Computed values

| Formula | Space group | Functional | Mixing energy relative to Ag2CdSiSTe3 and Ag2CdSiSeTe3 in the P1 structure [meV per atom] |
|---|---|---|---|
| triclinic Cd2Ag4Si2SeSTe6 | P1, No. 1 | DFT-PBEsol | -2.756 |